Calculated properties

Crystal, Symmetry, Method, Result
Na2MgSi5O12 clinopyroxene, -, r²SCAN, mean net atomic charge of Na from Bader analysis 0.89 e; mean net atomic charge of Mg from Bader analysis 1.77 e; mean net atomic charge of Si from Bader analysis 3.34 e; mean net atomic charge of O from Bader analysis -1.69 e
MgSb2Se4, "Cmc21, No. 36", r2SCAN+rVV10, mean net atomic charge of Mg from Bader analysis 1.67 e; mean net atomic charge of Sb from Bader analysis 1.03 e; mean net atomic charge of Se from Bader analysis -0.93 e
LaMg5Ag4, "P4/mmm, No. 123", r²SCAN, mean net atomic charge of La from Bader analysis 0.33 e; mean net atomic charge of Mg from Bader analysis 1.27 e; mean net atomic charge of Ag from Bader analysis -1.67 e
Na3PbF7, "Cm, No. 8", r²SCAN, mean net atomic charge of Na from Bader analysis 0.91 e; mean net atomic charge of Pb from Bader analysis 2.50 e; mean net atomic charge of F from Bader analysis -0.75 e
MgGaAl4, "Cmmm, No. 65", r²SCAN, mean net atomic charge of Mg from Bader analysis 1.56 e; mean net atomic charge of Ga from Bader analysis -1.10 e; mean net atomic charge of Al from Bader analysis -0.12 e
MgCrPt6, "P4/mmm, No. 123", r²SCAN, mean net atomic charge of Mg from Bader analysis 1.66 e; mean net atomic charge of Cr from Bader analysis 1.20 e; mean net atomic charge of Pt from Bader analysis -0.48 e
CrMn2As4, "C2/m, No. 12", r²SCAN, mean net atomic charge of Cr from Bader analysis 0.96 e; mean net atomic charge of Mn from Bader analysis 0.84 e; mean net atomic charge of As from Bader analysis -0.66 e
Na3Y2AcS6, "C2/m, No. 12", r²SCAN, mean net atomic charge of Na from Bader analysis 0.87 e; mean net atomic charge of Y from Bader analysis 2.04 e; mean net atomic charge of Ac from Bader analysis 2.05 e; mean net atomic charge of S from Bader analysis -1.46 e
Zr3Rh2PdZnAl2, "Amm2, No. 38", r²SCAN, mean net atomic charge of Zr from Bader analysis 1.60 e; mean net atomic charge of Rh from Bader analysis -2.27 e; mean net atomic charge of Pd from Bader analysis -2.37 e; mean net atomic charge of Zn from Bader analysis -0.23 e; mean net atomic charge of Al from Bader analysis 1.18 e
V3Zn2C, "P4132, No. 213", r²SCAN, mean net atomic charge of V from Bader analysis 0.99 e; mean net atomic charge of Zn from Bader analysis -0.54 e; mean net atomic charge of C from Bader analysis -1.89 e
Sc2Ni3Ge, R-3m, r²SCAN, mean net atomic charge of Sc from Bader analysis 1.51 e; mean net atomic charge of Ni from Bader analysis -0.79 e; mean net atomic charge of Ge from Bader analysis -0.65 e
ordered Rb1.5Na0.5AgAs, "Pm, No. 6", r2SCAN+rVV10, mean net atomic charge of Rb from Bader analysis 0.72 e; mean net atomic charge of Na from Bader analysis 0.81 e; mean net atomic charge of Ag from Bader analysis -0.25 e; mean net atomic charge of As from Bader analysis -1.23 e
ScV2Ga4, "I4/mmm, No. 139", r²SCAN, mean net atomic charge of Sc from Bader analysis 1.50 e; mean net atomic charge of V from Bader analysis 0.68 e; mean net atomic charge of Ga from Bader analysis -0.72 e
Ca9In4H, I4/m, r²SCAN, mean net atomic charge of Ca from Bader analysis 1.26 e; mean net atomic charge of In from Bader analysis -2.61 e; mean net atomic charge of H from Bader analysis -0.88 e
ScPt2Si3, "C2/m, No. 12", r²SCAN, mean net atomic charge of Sc from Bader analysis 1.67 e; mean net atomic charge of Pt from Bader analysis -1.93 e; mean net atomic charge of Si from Bader analysis 0.73 e
Sr2CoC4, "P-1, No. 2", r²SCAN, mean net atomic charge of Sr from Bader analysis 1.48 e; mean net atomic charge of Co from Bader analysis 0.51 e; mean net atomic charge of C from Bader analysis -0.87 e
C10H10Cl5FeN2, "Ama2, No. 40", r2SCAN+rVV10, mean net atomic charge of N from Bader analysis -1.37 e; mean net atomic charge of H from Bader analysis 0.23 e; mean net atomic charge of Fe from Bader analysis 1.59 e; mean net atomic charge of C from Bader analysis 0.20 e; mean net atomic charge of Cl from Bader analysis -0.65 e
Ti4Nb2In2C, I4/mmm, r²SCAN, mean net atomic charge of Ti from Bader analysis 1.10 e; mean net atomic charge of Nb from Bader analysis 0.07 e; mean net atomic charge of In from Bader analysis -1.20 e; mean net atomic charge of C from Bader analysis -2.14 e
CrZrO4, "P1, No. 1", r2SCAN+U, mean net atomic charge of Cr from Bader analysis 2.09 e; mean net atomic charge of Zr from Bader analysis 2.73 e; mean net atomic charge of O from Bader analysis -1.21 e
Mn2CoRu, "P4/mmm, No. 123", r²SCAN, mean net atomic charge of Mn from Bader analysis 0.56 e; mean net atomic charge of Co from Bader analysis -0.46 e; mean net atomic charge of Ru from Bader analysis -0.66 e
Ca5P3, "P63/mcm, No. 193", r²SCAN, mean net atomic charge of Ca from Bader analysis 1.35 e; mean net atomic charge of P from Bader analysis -2.13 e
LaHS, "P63/mmc, No. 194", r²SCAN, mean net atomic charge of La from Bader analysis 1.89 e; mean net atomic charge of H from Bader analysis -0.60 e; mean net atomic charge of S from Bader analysis -1.29 e
La2Fe3Ge5, "C2/m, No. 12", r²SCAN, mean net atomic charge of La from Bader analysis 1.45 e; mean net atomic charge of Fe from Bader analysis 0.03 e; mean net atomic charge of Ge from Bader analysis -0.60 e
Sc2Cu2In, "P4/mbm, No. 127", r²SCAN, mean net atomic charge of Sc from Bader analysis 1.53 e; mean net atomic charge of Cu from Bader analysis -1.20 e; mean net atomic charge of In from Bader analysis -0.66 e